Calculated properties

[r2SCAN] GaAl2P3 (C222, No. 21): formation energy per atom = -0.67 eV/atom